Computed values

Within PBE0-D3(BJ)//ωB97X-D3(BJ), the product complex of the gas-phase ligand exchange SiH2F2 + AlH3 → SiH3F + AlH2F (singlet) (remark: not checked against measurements) is found to have an enthalpy at 298 K relative to the separated reactants of -87.7 kJ/mol. Within PW6B95-D3(BJ)//ωB97X-D3(BJ), the product complex of the gas-phase ligand exchange Cu(iPr-amd) + SiH2Cl2 → CuH + SiHCl2N(C(CH3)(NCH(CH3)2))(CH(CH3)2) (singlet; iPr-amd: N,N'-diisopropylacetamidinate) (remark: not checked against measurements) is found to have an enthalpy at 298 K relative to the separated reactants of -127.4 kJ/mol. the reactant complex of the gas-phase ligand exchange VOCl3 + Al(N(CH3)2)3 → VO(N(CH3)2)Cl2 + Al(N(CH3)2)2Cl (S = 0) was studied in PBE0-D3(BJ)//ωB97X-D3(BJ) (remark: not checked against measurements), where its enthalpy at 298 K relative to the separated reactants equals -70.6 kJ/mol. Within r2SCAN-D4//ωB97X-D3(BJ), the reactant complex of the gas-phase protolysis Ru(Me-amd)2(CO)2 + H2O2 → Ru(Me-amd)(OOH)(CO)2 + HMe-amd (singlet; HMe-amd: N,N'-dimethylacetamidine, Me-amd: N,N'-dimethylacetamidinate) (remark: not checked against measurements) is found to have an enthalpy at 298 K relative to the separated reactants of -37.9 kJ/mol. the encounter complex of NiCl$_2$ and SiH$_2$Cl$_2$ en route to the oxidative-addition product NiH(SiHCl$_2$)Cl$_2$ in the gas phase (total spin 1) was studied in ωB97M-V//ωB97X-D3(BJ) (remark: not checked against measurements), where its enthalpy at 298 K relative to the separated reactants equals -41.3 kJ/mol. the reactant complex of the gas-phase oxidative addition PtCl2(CO) + HBr → PtHBrCl2(CO) (singlet) was studied in r2SCAN-D4//ωB97X-D3(BJ) (remark: not checked against measurements), where its enthalpy at 298 K relative to the separated reactants equals -81.5 kJ/mol. the reactant complex of the gas-phase insertion TaI5 + GeH2 → Ta(GeH2I)I4 (singlet) was studied in PBE0-D3(BJ)//ωB97X-D3(BJ) (remark: not checked against measurements), where its enthalpy at 298 K relative to the separated reactants equals -144.0 kJ/mol. Within ωB97M-V//ωB97X-D3(BJ), the reactant complex (RC) for the abstraction InCl$_3$(g) + GeH$_3$(g) → InCl$_2$(g) + GeH$_3$Cl(g) (spin multiplicity 2) (remark: not checked against measurements) is found to have an enthalpy at 298 K relative to the separated reactants of -40.2 kJ/mol. the pre-reactive complex for the protonolysis reaction Si(OCH$_3$)(OH)$_3$ + H$_2$O → Si(OH)$_4$ + CH$_3$OH in the gas phase (S = 0) was studied in PBE0-D3(BJ)//ωB97X-D3(BJ) (remark: not checked against measurements), where its enthalpy at 298 K relative to the separated reactants equals -32.3 kJ/mol. Within PW6B95-D3(BJ)//ωB97X-D3(BJ), the post-reactive complex in the gas-phase abstraction reaction of SiH$_2$I$_2$ with NH$_2$ to give SiHI$_2$ and NH$_3$ (spin multiplicity 2) (remark: not checked against measurements) is found to have an enthalpy at 298 K relative to the separated reactants of -118.5 kJ/mol. the PtH(CH$_2$CHCH$_2$)···GeH$_3$CH$_2$CHCH$_2$ product complex formed by gas-phase ligand exchange between Pt(CH$_2$CHCH$_2$)$_2$ and GeH$_4$ (S = 0) was studied in r2SCAN-D4//ωB97X-D3(BJ) (remark: not checked against measurements), where its enthalpy at 298 K relative to the separated reactants equals -39.7 kJ/mol. the reactant complex (RC) for the abstraction ZrF$_4$(g) + SiCl$_3$(g) → ZrF$_3$(g) + SiCl$_3$F(g) (spin multiplicity 2) was studied in PBE0-D3(BJ)//ωB97X-D3(BJ) (remark: not checked against measurements), where its enthalpy at 298 K relative to the separated reactants equals -16.0 kJ/mol. the product-side complex in the gas-phase protolytic ligand exchange WOF$_3$I + HI → WOF$_2$I$_2$ + HF (S = 0) was studied in PW6B95-D3(BJ)//ωB97X-D3(BJ) (remark: not checked against measurements), where its enthalpy at 298 K relative to the separated reactants equals -7.1 kJ/mol. the product complex of the gas-phase silylation MoH2(EtCp)2 + SiH4 → MoH2(EtCp)(SiH3) + EtCpH (singlet; EtCpH: 1-ethylcyclopentadiene) was studied in ωB97M-V//ωB97X-D3(BJ) (remark: not checked against measurements), where its enthalpy at 298 K relative to the separated reactants equals 7.8 kJ/mol. Within PW6B95-D3(BJ)//ωB97X-D3(BJ), the reactant complex of the gas-phase oxidative addition RhCl3 + HF → RhHCl3F (singlet) (remark: not checked against measurements; a ground state's spin is unsure) is found to have an enthalpy at 298 K relative to the separated reactants of -41.8 kJ/mol. the reactant complex (RC) for the abstraction W(CH$_3$)$_6$(g) + OH(g) → W(CH$_2$)(CH$_3$)$_5$(g) + H$_2$O(g) (spin multiplicity 2) was studied in PW6B95-D3(BJ)//ωB97X-D3(BJ) (remark: not checked against measurements), where its enthalpy at 298 K relative to the separated reactants equals -9.3 kJ/mol. the post-reaction complex of the gas-phase ligand exchange Co(acac)2 + SiCl$_4$ → Co(acac)Cl + SiCl$_3$OC(CH$_3$)(CHC(CH$_3$)(O)) (quartet; acac: acetylacetonate) was studied in PBE0-D3(BJ)//ωB97X-D3(BJ) (remark: not checked against measurements), where its enthalpy at 298 K relative to the separated reactants equals -30.5 kJ/mol. Within r2SCAN-D4//ωB97X-D3(BJ), the pre-reactive complex for gas-phase ligand exchange between HfH(CH$_3$O)$_3$ and BH$_3$ to form HfH$_2$(CH$_3$O)$_2$ and BH$_2$OCH$_3$ (S = 0) (remark: not checked against measurements) is found to have an enthalpy at 298 K relative to the separated reactants of -218.5 kJ/mol. the pre-reactive complex for gas-phase ligand exchange between InF$_3$ and GeH$_4$ to form InHF$_2$ and GeH$_3$F (S = 0) was studied in r2SCAN-D4//ωB97X-D3(BJ) (remark: not checked against measurements), where its enthalpy at 298 K relative to the separated reactants equals -36.0 kJ/mol. Within r2SCAN-D4//ωB97X-D3(BJ), an intermediate local minimum on the PES of the gas-phase insertion AlF$_3$ + SiHCl → Al(SiHClF)F$_2$ (singlet, not on the pathway, new bonds present alongside those to be cleaved) (remark: not checked against measurements) is found to have an enthalpy at 298 K relative to the separated reactants of -116.1 kJ/mol. the reactant complex of the gas-phase protolysis SiHCl(OH)2 + H2O → SiH(OH)3 + HCl (singlet) was studied in PW6B95-D3(BJ)//ωB97X-D3(BJ) (remark: not checked against measurements), where its enthalpy at 298 K relative to the separated reactants equals -25.8 kJ/mol. the reactant complex of the gas-phase oxidative addition Ru(cod)(CO)2 + CH3CH2I → Ru(C2H5)(cod)I(CO)2 (singlet; cod: 1,5-cyclooctadiene) was studied in PW6B95-D3(BJ)//ωB97X-D3(BJ) (remark: not checked against measurements), where its enthalpy at 298 K relative to the separated reactants equals -61.7 kJ/mol. Within r2SCAN-D4//ωB97X-D3(BJ), the product complex of the gas-phase protolysis RuCp2 + CH3CH2OH → Ru(CH3CH2O)Cp + CpH (S = 0) (remark: not checked against measurements) is found to have an enthalpy at 298 K relative to the separated reactants of 109.7 kJ/mol. the pre-reaction complex of the gas-phase protonolysis Al(N(CH$_3$)$_2$)3 + N$_2$H$_4$ → Al(N(CH$_3$)$_2$)2(NH$_2$NH) + HN(CH$_3$)$_2$ (S = 0) was studied in PW6B95-D3(BJ)//ωB97X-D3(BJ) (remark: not checked against measurements), where its enthalpy at 298 K relative to the separated reactants equals -90.9 kJ/mol. Within ωB97M-V//ωB97X-D3(BJ), the reactant complex of the gas-phase ligand exchange Sc(N(CH3)2)3 + SiH2Cl2 → Sc(N(CH3)2)2Cl + SiH2ClN(CH3)2 (singlet) (remark: not checked against measurements) is found to have an enthalpy at 298 K relative to the separated reactants of -74.1 kJ/mol. the pre-reaction complex for the gas-phase abstraction reaction Nb(CH$_3$)$_3$Cl$_2$ + Cl → Nb(CH$_2$)(CH$_3$)$_2$Cl$_2$ + HCl (spin multiplicity 2) was studied in ωB97M-V//ωB97X-D3(BJ) (remark: not checked against measurements), where its enthalpy at 298 K relative to the separated reactants equals -35.3 kJ/mol. the Mo(CH$_3$)F$_5$···In(CH$_3$)$_2$F product complex formed by gas-phase ligand exchange between MoF$_6$ and In(CH$_3$)$_3$ (S = 0) was studied in ωB97M-V//ωB97X-D3(BJ) (remark: not checked against measurements), where its enthalpy at 298 K relative to the separated reactants equals -134.0 kJ/mol. an intermediate of the gas-phase ligand exchange Rh(EtCp)(CO)2 + AlCl3 → RhCl(CO)2 + Al(EtCp)Cl2 (S = 0, new bonds formed and old bonds not yet broken) was studied in PW6B95-D3(BJ)//ωB97X-D3(BJ) (remark: not checked against measurements), where its enthalpy at 298 K relative to the separated reactants equals -31.7 kJ/mol. the pre-reactive complex for gas-phase ligand exchange between WO(C$_2$H$_5$)F$_3$ and Zn(C$_2$H$_5$)$_2$ to form WO(C$_2$H$_5$)$_2$F$_2$ and Zn(C$_2$H$_5$)F (S = 0) was studied in PBE0-D3(BJ)//ωB97X-D3(BJ) (remark: not checked against measurements), where its enthalpy at 298 K relative to the separated reactants equals -15.8 kJ/mol. the product-side complex in the gas-phase protolytic ligand exchange TiH$_3$I + H$_2$ → TiH$_4$ + HI (S = 0) was studied in PW6B95-D3(BJ)//ωB97X-D3(BJ) (remark: not checked against measurements), where its enthalpy at 298 K relative to the separated reactants equals 163.3 kJ/mol. Within PBE0-D3(BJ)//ωB97X-D3(BJ), the GaH$_2$F···BH$_2$F product complex formed by gas-phase ligand exchange between GaHF$_2$ and BH$_3$ (S = 0) (remark: not checked against measurements) is found to have an enthalpy at 298 K relative to the separated reactants of -149.6 kJ/mol. Within r2SCAN-D4//ωB97X-D3(BJ), the product complex of the gas-phase abstraction Pt(MeCp)(CH3)3 + F → Pt(MeCp)(CH2)(CH3)2 + HF (spin multiplicity 2) (remark: not checked against measurements) is found to have an enthalpy at 298 K relative to the separated reactants of -200.5 kJ/mol.